Calculated properties

- Mg-Pd-Cu compound MgPd2Cu, (110)-oriented slab, ≈11 Å thick, Cu → Au substitution at the outermost Cu sites: WC mean density of states in a window of roughly ±0.2 eV centred on EF 0.251 states/eV per atom
- monoclinic GaAlS2Se(010) surface (No. 8), 7.5 Å thick film: HISS calculated lowest direct bandgap 3.437 eV
- TaNiGa (P-6m2): DFT-PBEsol Debye temperature ΘD from the average sound velocity 382.8 K
- tetragonal Ba-Sr-Cu compound Ba2Sr2Cu (No. 123), neutral strontium self-interstitial (Sr_i), 30-atom supercell, elemental reference states: WC (remark: doubtful: the cell, or its vacuum, may be too small for this result) formation energy E_f -2.2 eV
- monoclinic platinum nickel antimonide (PtNiSb4) (No. 10), neutral platinum antisite on the antimony site (PtSb) (next to 2 Ni, 1 Pt and 1 Sb), 24-atom supercell, elemental reference states: DFT (r2SCAN) formation energy E_f 1.2 eV
- monoclinic Fe-Ni-Al compound FeNi4Al(100) surface (No. 12), 7.6 Å thick film: DFT-PBEsol mean density of states in a window of roughly ±0.2 eV centred on EF 0.967 states/eV per atom, spin polarization near EF -39.33 %, largest local spin magnetic moment μ_spin 2.558 μB
- orthorhombic lanthanum copper sulfide (LaCuS2) (No. 62), (100) surface, 14.3 Å thick film: hybrid DFT (HSE06) nearest-neighbor distance averaged over all atoms 2.437 Å, slab thickness between the outermost nuclei 12.88 Å, minimum nearest-neighbour distance 2.297 Å
- trigonal Zr2VCN2 (No. 156), neutral carbon vacancy (Vac_C), 24-atom supercell: OFR2 spin polarization near EF -7.66 %, total spin moment per cell 0.217 μB, largest local spin magnetic moment μ_spin 1.279 μB
- Ag2HgGeS2Se2 (Fmm2), Cl substituting for Se, 1 in 8: PBEsol+D3(BJ) (remark: doubtful: it includes the strain energy of another functional's geometry) energy of substitution 0.1 eV
- triclinic Sc3PTe (No. 2), neutral scandium vacancy (VSc) (site 3 of 3), 30-atom supercell: DFT (r2SCAN) average nearest-neighbor outward relaxation at the defect site -0.012 Å, maximum atomic displacement in the host lattice 0.150 Å
- wurtsalt ZnZrN2(11-20) surface, 9.8 Å thick film: hybrid DFT (HSE06) calculated energy gap 3.3 eV
- Sc4CuC2Sb (P-6m2), neutral C vacancy, 32-atom cell, from the pure elements: hybrid DFT (HSE06) (remark: doubtful: it includes the strain energy of another functional's geometry) formation energy E_f 2.0 eV